Task: estimate the r2SCAN+rVV10 result for Li4Te8UY3 (R-3m, no. 166).
Answer: E_f -1.42 eV/atom

Q: What does r2SCAN give for CoPdV2 (P4/mmm, no. 123)?
A: The elastic stiffness constant C11 is 298 GPa, the elastic stiffness constant C12 is 59.6 GPa, the elastic stiffness constant C13 is 135 GPa, the elastic stiffness constant C33 is 314 GPa, the elastic stiffness constant C44 is 111 GPa and the elastic stiffness constant C66 is 35.7 GPa.

Q: What does r2SCAN give for Co8Sc3Zn (R3m, no. 160) (remark: elastically unstable)?
A: The crystallographic density Dx is 6.97 g/cc.

Q: What does r2SCAN give for Ca5MgCu4 (C2/m)?
A: The reflectivity at 450 nm is 60 %, the reflectivity at 550 nm is 70 %, the reflectivity at 633 nm is 76 % and the reflectivity at 650 nm is 77 %.

Q: What does r2SCAN give for AuBaCaSi3 (Fmmm, no. 69)?
A: The absolute value of eQV_zz/h at the calcium nucleus is 0.599 MHz and the highest pure quadrupole resonance frequency of calcium is 0.128 MHz.

Task: estimate the HSE06 result for O3SrV (I4/mcm, no. 140).
Answer: calculated minimum direct band gap 1.47 eV

Task: estimate the r2SCAN+U+rVV10 result for Br2Cs2F4W (I4/mmm, no. 139).
Answer: Curie-Weiss temperature θCW -5.7 K

Task: estimate the r2SCAN+rVV10 result for HgIn2S3Te (P1, no. 1).
Answer: E_f -0.53 eV/atom

Task: estimate the r2SCAN result for Cu3Pt4Si (I4/mmm, no. 139).
Answer: distance between the nearest platinum and copper atoms 2.56 Å and distance between the nearest platinum and silicon atoms 2.56 Å

Q: What does r2SCAN give for cubic zirconium pyrovanadate (Pa-3, no. 205)?
A: The absolute value of eQV_zz/h at the vanadium nucleus is 2.94 MHz and the highest pure quadrupole resonance frequency of vanadium is 0.630 MHz.

Q: What does r2SCAN give for AsO8P2Rb (P-3, no. 147)?
A: The Bader partial charge averaged over Rb sites is 0.91 e, the Bader partial charge averaged over As sites is 3.06 e, the Bader partial charge averaged over P sites is 3.88 e and the Bader partial charge averaged over O sites is -1.47 e.

Task: estimate the HSE06 result for Ba2PrSbO6 (Fm-3m) (remark: 4f levels left out).
Answer: calculated minimum direct band gap 5.69 eV, calculated energy gap including spin-orbit interaction 5.69 eV and calculated direct band gap with SOC 5.69 eV